{"formula": "ordered Si0.5Ge0.125Sn0.375", "sg": "P2, No. 3", "xc": "GFN1-xTB (tight binding)", "remark": "without LO-TO splitting", "maximum zone-center phonon frequency (no LO-TO splitting) [cm^-1]": 453}
{"formula": "CrPt4", "sg": "I4/m, No. 87", "xc": "SevenNet-l3i5 (machine-learned potential)", "remark": "not the ground state", "bulk modulus B [GPa]": 208}
{"formula": "KInC2O6", "sg": "R-3", "case": "+1.6% biaxial strain in the (0001) plane, other dimensions held", "xc": "HSE06 hybrid DFT", "theoretical band gap E_g [eV]": 5.24}
{"formula": "La2Rh3Pt", "sg": "R-3m", "xc": "HSE06 hybrid DFT", "density of states N(E) averaged over approximately E_F ± 0.2 eV [states/eV per atom]": 0.474, "G_H [GPa]": 51.89, "Young's modulus E in the Hill approximation [GPa]": 139.7, "second-order elastic constant C11 [GPa]": 230.6, "second-order elastic constant C12 [GPa]": 112.1, "second-order elastic constant C13 [GPa]": 107.9}
{"formula": "Hg5S3Te2", "sg": "R3m", "xc": "HSE06 hybrid DFT", "theoretical band gap E_g [eV]": 0.00}
{"formula": "LuAuF6", "sg": "R-3, No. 148", "xc": "DFT (PBEsol)", "remark": "doubtful", "density of states N(E) averaged over approximately E_F ± 0.2 eV [states/eV per atom]": 0.813}
{"formula": "HfW4Se10", "sg": "P-3m1", "xc": "rVV10", "frequency of the lowest Γ-point optical mode (negative values denote imaginary frequencies) [cm^-1]": 12.67}
{"formula": "CaLaSi2", "sg": "Pmc21", "xc": "LDA (VWN)", "density of states N(E) averaged over approximately E_F ± 0.2 eV [states/eV per atom]": 0.736}
{"formula": "ordered MgSi0.5Ge0.5Sb2", "sg": "I-4, No. 82", "xc": "AM05", "bulk modulus B [GPa]": 44}
{"formula": "BaPbTi2O6", "sg": "Pmm2, No. 25", "xc": "HSE06+BSE", "refractive index at λ = 589 nm from the Bethe–Salpeter equation": 2.515}
{"formula": "AuCu5Al2", "sg": "I4/mmm, No. 139", "xc": "MACE-MPA-0 (machine-learned potential)", "G_H [GPa]": 46.40, "Young's modulus E in the Hill approximation [GPa]": 124.9, "second-order elastic constant C11 [GPa]": 217.8, "second-order elastic constant C12 [GPa]": 67.13, "second-order elastic constant C13 [GPa]": 119.3, "second-order elastic constant C33 [GPa]": 174.1}
{"formula": "Hf2N2S", "sg": "I4/mmm, No. 139", "xc": "r2SCAN meta-GGA", "hole conductivity effective mass (directional harmonic mean) [m_0]": 0.718}
{"formula": "ordered Mg0.5Zn1.5Cu", "sg": "Cmmm, No. 65", "xc": "DFT-LDA", "density of states N(E) averaged over approximately E_F ± 0.4 eV [states/eV per atom]": 0.274}
{"formula": "Cu3Ga", "sg": "I4/mmm, No. 139", "xc": "MACE-MPA-0 (machine-learned potential)", "ΔE_f [eV/atom]": -0.11}
{"formula": "CdO", "sg": "Fm-3m, No. 225", "case": "+1.6% biaxial strain in the (001) plane, other dimensions held", "xc": "DFT (PBEsol)", "frequency of the lowest Γ-point optical mode (negative values denote imaginary frequencies) [cm^-1]": 216.7}
{"formula": "AuIn2", "sg": "Fm-3m", "case": "+0.75% uniaxial strain along [110]", "xc": "optB88-vdW", "theoretical band gap E_g [eV]": 0.00, "experiment": "unstrained AuIn2 (Fm-3m): band gap 0 eV (a metal, no gap)"}
{"formula": "Ba2TiMnO6", "sg": "Fm-3m", "case": "on the lattice of Ba2ZrMnO6", "xc": "HSE06 hybrid DFT", "theoretical band gap E_g [eV]": 1.83}
{"formula": "Fe2CoMn3", "sg": "P2/m", "xc": "r2SCAN meta-GGA", "remark": "not the ground state; doubtful", "ΔE_f [eV/atom]": 0.53}
{"formula": "RbMgAsBrCl5", "sg": "P1", "xc": "HSE06 hybrid DFT", "D_calc [g/cm³]": 2.618, "nearest-neighbor distance averaged over all atoms [Å]": 2.587, "lattice constant a [Å]": 6.509, "unit-cell parameter b [Å]": 6.626, "c [Å]": 7.470, "mean interatomic distance between chlorine and its 2 nearest neighbouring atoms [Å]": 2.507}
{"formula": "Rh5Cd", "sg": "P4/mmm", "case": "+2.4% uniaxial strain along [110], other dimensions held", "xc": "r2SCAN meta-GGA", "frequency of the lowest Γ-point optical mode (negative values denote imaginary frequencies) [cm^-1]": 75.14}
{"formula": "Si2CGe", "sg": "P3m1, No. 156", "case": "+1.6% biaxial strain in the (0001) plane", "xc": "r2SCAN meta-GGA", "energy difference ΔE with respect to the unstrained lattice [meV/atom]": 5.362, "average in-plane normal stress (+ tensile, − compressive) [GPa]": 3.630}
{"formula": "LaCuSnS3", "sg": "P21/m, No. 11", "xc": "SevenNet-l3i5 (machine-learned potential)", "remark": "doubtful: it relaxed to a cell whose proportions differ from the given one's by over 8%", "volume per atom [Å³ per atom]": 24.5}
{"formula": "Zr6PtCu", "sg": "Pm-3, No. 200", "xc": "r2SCAN meta-GGA", "D_calc [g/cm³]": 8.304, "nearest-neighbor distance averaged over all atoms [Å]": 2.790, "lattice constant a [Å]": 5.442, "mean distance between the copper site and the 12 closest atoms [Å]": 3.046}
{"formula": "Mg6SeO5", "sg": "P31m, No. 157", "xc": "DFT (PBEsol)", "ΔE_f [eV/atom]": -2.40}
{"formula": "TiPtAuZn", "sg": "I-4m2, No. 119", "xc": "DFT-LDA", "remark": "doubtful: it includes the strain energy of another functional's geometry", "ΔE_f [eV/atom]": -0.54}
{"formula": "Ta2V3Ni", "sg": "R-3m, No. 166", "xc": "DFT (PBEsol)", "theoretical band gap E_g [eV]": 0.00}
{"formula": "SrLa2SnO6", "sg": "R-3, No. 148", "xc": "PBEsol0", "theoretical min. direct gap [eV]": 6.442}
{"formula": "antiperovskite Ti3AlC", "case": "+1.2% biaxial strain in the (001) plane", "xc": "WC", "frequency of the lowest Γ-point optical mode (negative values denote imaginary frequencies) [cm^-1]": 219.6}
{"formula": "AuAgCu", "sg": "Imm2", "xc": "r²SCAN+D3(BJ)-ATM", "theoretical band gap E_g [eV]": 0.00}
{"formula": "CaLaPtCu", "sg": "P3m1, No. 156", "xc": "r2SCAN meta-GGA", "(ρλ)_ab [10⁻¹⁶ Ω m²]": 27.83, "ρ_0λ along c [10⁻¹⁶ Ω m²]": 16.08}
{"formula": "KNaCdSnS4", "sg": "I-4", "xc": "MS0", "ΔE_f [eV/atom]": -0.93}
{"formula": "CaBiO3", "sg": "R3, No. 146", "xc": "r²SCAN+D3(BJ)-ATM", "ΔE_f [eV/atom]": -2.06}